Q: What does DFT-r2SCAN give for a Ga atom (bonded to 5 O; 2.90 Å from the defect) at interstitial H (charge -1; as a hydroxyl; nearest metals Ga at 2.4 Å, Ga at 2.5 Å, Ga at 2.6 Å, Ga at 2.6 Å and Ga at 2.9 Å) in a-GaZnO (Ga:Zn = 5:1) (remark: such values missed their lab check; a learned potential made the glass; metals trap two of the electrons; includes a lasting rearrangement of the glass)?
A: The ⁷¹Ga QCC (C_Q) is 13.3 MHz and the EFG tensor asymmetry is 0.61.

Q: What does HSE06 on r²SCAN geometries give for a Ga atom (bonded to 4 O; to 5 O without the defect; 2.50 Å from the defect) at an O vacancy (charge +2; the missing O was bonded to 1 In and 2 Ga; nearest metals In at 1.9 Å, Ga at 2.5 Å, Ga at 2.6 Å, Ga at 3.0 Å and Ga at 3.3 Å) in amorphous phase of In-Ga-Zn-O with 2:3:1 cation stoichiometry (remark: such values missed their lab check; a learned potential made the glass)?
A: The ⁷¹Ga QCC (C_Q) is 18.3 MHz.

Q: What does HSE06 on r²SCAN geometries give for a Ga atom (with a share of the trapped electrons; neighbours O at 1.85, 1.86 and 1.93 Å; nearest metal Ga at 2.37 Å; 2.02 Å from the defect) at an O vacancy (charge 0; the missing O was bonded to 2 Ga and 1 Zn; nearest metals Ga at 1.0 Å, Ga at 2.0 Å, Zn at 2.4 Å, Zn at 3.1 Å and Zn at 3.6 Å) in amorphous In-Ga-Zn oxide (In:Ga:Zn = 1:3:6) (remark: such values missed their lab check; a learned potential made the glass)?
A: The ⁷¹Ga QCC (C_Q) is -22.5 MHz and the EFG tensor asymmetry is 0.85.

Q: What does DFT-r2SCAN give for a Ga atom (bonded to 4 O; 3.71 Å from the defect) at an O vacancy with one H 3.0 Å away (charge -1; as H on metal; the missing O was bonded to 3 Ga; the metals nearest to the vacant site are Ga at 1.5 Å, Ga at 1.8 Å, Ga at 2.3 Å, Ga at 3.2 Å and Ga at 3.5 Å) in amorphous-phase Ga2O3 (remark: such values missed their lab check; a learned potential made the glass; metals trap two of the electrons)?
A: The ⁷¹Ga QCC (C_Q) is -11.4 MHz and the EFG tensor asymmetry is 0.54.

Task: estimate the LAK on r²SCAN geometries result for a Ga atom (bonded to 4 O; 3.52 Å from the defect) at interstitial H (charge -1; as H on metal; nearest metals Ga at 1.6 Å, Ga at 2.5 Å, Zn at 2.6 Å, Ga at 2.9 Å and Ga at 3.1 Å) in a-GaZnO (Ga:Zn = 2:1) (remark: such values missed their lab check; a learned potential made the glass; usually not the lowest form at this charge).
Answer: ⁷¹Ga QCC (C_Q) -18.6 MHz

Task: estimate the HSE06 on r²SCAN geometries result for a Ga atom (bonded to 4 O; 2.31 Å from the defect) at interstitial H (charge -1; as a hydroxyl; nearest metals Ga at 2.3 Å, Ga at 2.5 Å, Ga at 2.6 Å, Ga at 2.7 Å and Ga at 2.7 Å) in a-InGaO (In:Ga = 1:5) (remark: such values missed their lab check; a learned potential made the glass; metals trap two of the electrons, and in HSE06 such forms are almost never as stable as charge +1; includes a lasting rearrangement of the glass).
Answer: ⁷¹Ga QCC (C_Q) -23.3 MHz

Task: estimate the DFT-r2SCAN result for a Ga atom (bonded to 4 O; 3.63 Å from the defect) at an O vacancy holding one H (charge -1; as H on metal; the missing O was bonded to 2 Ga; nearest metals Ga at 1.4 Å, Ga at 1.7 Å, Ga at 2.6 Å, In at 2.9 Å and In at 3.5 Å) in a-InGaO (In:Ga = 1:2) (remark: such values missed their lab check; a learned potential made the glass; metals trap two of the electrons, and in HSE06 such forms are almost never as stable as charge +1).
Answer: ⁷¹Ga QCC (C_Q) 20.5 MHz and EFG tensor asymmetry 0.34

Q: What does HSE06 on r²SCAN geometries give for a Ga atom (bonded to 4 O; 2.70 Å from the defect) at an O vacancy (charge +2; the missing O was bonded to 2 In and 2 Zn; nearest metals Zn at 2.1 Å, In at 2.2 Å, In at 2.3 Å, Zn at 2.5 Å and Ga at 2.7 Å) in amorphous InGaZnO4 (cooled at 3 K/ps) (remark: such values missed their lab check; a learned potential made the glass; includes a lasting rearrangement of the glass)?
A: The ⁷¹Ga QCC (C_Q) is 15.1 MHz.

Q: What does DFT-r2SCAN give for a Ga atom (bonded to 4 O; 3.16 Å from the defect) at interstitial H (charge -1; as H on metal; nearest metals Ga at 1.7 Å, Zn at 1.9 Å, Ga at 2.5 Å, Ga at 2.6 Å and Ga at 3.2 Å) in amorphous In-Ga-Zn oxide (In:Ga:Zn = 1:4:1) (remark: such values missed their lab check; a learned potential made the glass; usually not the lowest form at this charge)?
A: The ⁷¹Ga QCC (C_Q) is -14.7 MHz and the EFG tensor asymmetry is 0.21.

Task: estimate the DFT-r2SCAN result for a Ga atom (bonded to 4 O; 2.49 Å from the defect) at an O vacancy holding two H (charge +2; as one H on metal and a hydroxyl; the missing O was bonded to 3 In and 1 Ga; nearest metals In at 2.1 Å, In at 2.2 Å, Ga at 2.4 Å, In at 2.4 Å and Ga at 3.7 Å) in amorphous In-Ga-Zn oxide (In:Ga:Zn = 3:2:1) (remark: such values missed their lab check; a learned potential made the glass).
Answer: ⁷¹Ga QCC (C_Q) 20.8 MHz and EFG tensor asymmetry 0.49

Q: What does DFT-r2SCAN give for a Ga atom (bonded to 4 O; 3.77 Å from the defect) at interstitial H (charge -1; as H on metal; nearest metals Ga at 1.6 Å, Zn at 1.7 Å, Zn at 2.7 Å, Ga at 2.7 Å and Ga at 3.2 Å) in a-GaZnO (Ga:Zn = 1:1) (remark: such values missed their lab check; a learned potential made the glass; usually not the lowest form at this charge; includes a lasting rearrangement of the glass)?
A: The ⁷¹Ga QCC (C_Q) is 22.4 MHz and the EFG tensor asymmetry is 0.48.

Q: What does r²SCAN with semicore states give for a Ga atom (bonded to 4 O at 1.82 to 1.91 Å) (the 2nd highest in coupling of 3 such) in a-InGaO (In:Ga = 1:1) (defect-free, quenched sample 6) (remark: such values missed their lab check; a learned potential made the glass)?
A: The ⁷¹Ga QCC (C_Q) is 13.5 MHz.

Task: estimate the r²SCAN with semicore states result for a Ga atom (bonded to 4 O at 1.84 to 1.92 Å) in amorphous phase of In-Ga-Zn-O with 1:1:4 cation stoichiometry (defect-free, quenched sample 5) (remark: such values missed their lab check; a learned potential made the glass).
Answer: ⁷¹Ga QCC (C_Q) -16.3 MHz

Task: estimate the r²SCAN with semicore states result for a Ga atom (bonded to 4 O at 1.81 to 1.95 Å) in amorphous phase of In-Ga-Zn-O with 1:2:1 cation stoichiometry (defect-free, quenched sample 5) (remark: such values missed their lab check; a learned potential made the glass).
Answer: ⁷¹Ga QCC (C_Q) 24.7 MHz